Computed values

With r2SCAN+rVV10, we obtain for a neutral O atom on As's site in bare GaAs (001) slab with a c(4×4)β surface reconstruction (1.28 nm² slab cell) a mean length of the O atom's bonds to the host (in the eighth atomic layer) of 1.99 Å.